First-principles data

Within HSEsol, rhombohedral ordered Sn0.25Ge0.75S [R3] is found to have a V/N of 22.9 Å³ per atom. Within phonons alone in PBEsol, at 300 K, orthorhombic Sc2Au3Ga5 [Cmc2_1] is found to have an electronic mean free path ℓ at T = 300 K of 7.8 nm. Within r2SCAN+rVV10, cubic IrB [F-43m] is found to have a compression modulus of 228 GPa. Within r2SCAN, harmonic, MgSnO2F2 [Pmmm] is found to have a maximum phonon frequency (r2SCAN) of 794 cm-1, a softest cell-doubling zone-boundary phonon in r2SCAN (imaginary frequencies given as negative) of 16 cm-1, a ratio of the frequencies just above and just below the lowest phonon gap in r2SCAN (1 for a gapless spectrum) of 1, a r2SCAN rms vibrational amplitude of Sn per Cartesian direction at 0 K of 0.0294 Å, a Sn phonon band center from r2SCAN of 219 cm-1 and a ⟨F⟩_Sn (r²SCAN) of 451 N/m. The (110) surface of Ge2SeS [Pmc21] was studied in r2SCAN+rVV10, where its specific surface energy equals 0.41 J m-2. The (201) surface of CdTeSe [P213] was studied in r2SCAN+rVV10, where its specific surface energy equals 0.44 J m-2. tetragonal K2In2BiAs [P4mm] was studied in r2SCAN+rVV10, for the best-conducting or the mean polarisation (remark: above a zero of ε1 at 1.49 eV that is too damped to count), where its lowest plasmon excitation energy (polarization-averaged or polarized along the best-conducting direction) equals 10.39 eV. cubic MgPo [F-43m] was studied in phonons at Γ and the response to a field (r2SCAN+rVV10), where its static dielectric constant εs (AMSET input) equals 8.3 and its effective polar optical phonon energy equals 33 meV. monoclinic Tm5AsS5 [C2/m] was studied in DFT (r2SCAN), where its crystallographic density Dx equals 7.31 g cm⁻³, its decomposition energy (negative if stable) equals 1 meV/atom and its density of states at the Fermi level equals 0.24 per eV per atom. Within DFT (r2SCAN), rhombohedral PbBiTe2 [R-3m] is found to have an energy width of the hyperbolic regime of 0.23 eV, a C* value in CIELAB colour space of 2, a CIE L* of 90, a CIE a* of -1, a b* value of -1 and a lowest of the three principal plasma energies of 5.24 eV. Within r2SCAN+U with the gap of HSE06, with independent particles, rhombohedral Sc3VO6 [R-3] is found to have a thin-film extinction coefficient (k) at λ = 193 nm of 0.16 and an index of refraction of the film at 193 nm of 2.53. Within r2SCAN+rVV10, orthorhombic NaGa(CN2)2 [Pnma] is found to have a V/N of 12.7 Å³ per atom. orthorhombic K2CdGeSe2S2 [Fmm2] was studied in r2SCANh, where its V/N equals 26.2 Å³ per atom. Within DFT (r2SCAN), hexagonal NaPd3Tl5 [P6/mmm] is found to have a V/N of 24.3 Å³ per atom. Within r2SCAN, from the optical spectrum, orthorhombic NiAl3 [Pnma] is found to have an intraband plasma energy ħω_p of 4.94 eV. monoclinic ordered Hg0.25Zn0.75Sb2 [P2_1] was studied in hybrid DFT (HSE06), where its computed bandgap equals 1.02 eV. cubic ZnGeF6 [Fm-3m] was studied in hybrid DFT (HSE06), where its n-type Fermi surface complexity factor Nv*K* from HSE06 equals 1, its HSE06 electron effective mass along the lightest direction equals 0.45 m_0, its me* (HSE06, heaviest direction) equals 0.45 m_0, its assured electron complexity factor (HSE06) equals 1 and its assured m*_DOS,e (HSE06) equals 0.45 m_0. Ag3In8Ga [I4/mmm] was studied in DFT (r2SCAN), where its compression modulus equals 53 GPa. Within r2SCAN+rVV10, for the best-conducting or the mean polarisation, tetragonal Th4As5S3 [P4mm] (remark: above a zero of ε1 at 1.95 eV that is too damped to count) is found to have a lowest plasmon excitation energy (polarization-averaged or polarized along the best-conducting direction) of 17.39 eV. Within r2SCAN+U, Ni2VO4F [P21/c] is found to have a maximum local magnetic moment of 1.70 μB, a μ0M of 0.00 T and a lowest energy among non-FM spin configurations, referenced to FM of -9.1 meV per magnetic atom. Within r2SCAN+rVV10, a (011)-oriented surface of orthorhombic KTlTe [Pnma] is found to have a specific surface energy of 0.30 J m-2. Within DFT (r2SCAN), orthorhombic SrTc2Ge2 [Imma] is found to have a formation energy of -0.37 eV atom⁻¹. Within r2SCAN, from the optical spectrum, tetragonal Ge2TeSe2 [P4/nmm] is found to have an intraband plasma energy ħω_p of 4.21 eV. Within DFT (r2SCAN), tetragonal Ta3Mo3N4 [P4mm] is found to have a net magnetic moment μ of 0.00 Bohr magnetons per atom. gamma-CuI [F-43m] was studied in DFT (r2SCAN), where its shear modulus equals 16 GPa and its Young's modulus of elasticity equals 42 GPa. HgTiS2 [P63/mmc] was studied in DFT (r2SCAN), where its crystallographic density Dx equals 5.62 g cm⁻³, its decomposition energy (negative if stable) equals 34 meV/atom, its atomisation energy per atom equals 3.87 eV atom⁻¹ and its density of states at the Fermi level equals 0.30 per eV per atom. Within HSEsol, tetragonal Ag2ZnO2 [I4/mmm] is found to have a computed Eg^dir of 2.19 eV, a crystallographic density Dx of 5.14 g cm⁻³ and a decomposition energy (negative if stable) of 92 meV/atom. A (100)-oriented surface of pyrite-type NiS2 was studied in DFT (r2SCAN), where its specific surface energy equals 0.53 J m-2. Within DD-r2SCANH with spin-orbit coupling, Y8Pt8O27 [Cm] is found to have a computed bandgap of 2.25 eV. Within strained cells' levels (r2SCAN, without spin-orbit coupling), SnGeTe2 [Pmc21] is found to have a hole deformation potential of 1.9 eV. Within DFT (r2SCAN), Mg6Se5S [C2/m] is found to have a net magnetic moment μ of 0.00 Bohr magnetons per atom. triclinic Na3V5O14 [P-1] (temperature: 300) was studied in r2SCAN+rVV10, where its maximum directional lattice thermal conductivity at 300 K from the Boltzmann transport equation with r2SCAN equals 1.11 W/(m K), its average lattice thermal conductivity κL at 300 K without isotope scattering (Boltzmann transport equation, r2SCAN) equals 1.03 W/(m K), its Γ_4ph/Γ_total of heat-carrying phonons at 300 K (r2SCAN, BTE) equals 15.0 %, its phonon mean free path at 50% cumulative lattice thermal conductivity at 300 K (BTE, r2SCAN) equals 16.0 nm, its κph,a (300 K, r2SCAN BTE) equals 1.01 W/(m K) and its lattice thermal cond. κ_latt ∥ b (T = 300 K, r2SCAN, Boltzmann eq.) equals 1.00 W/(m K).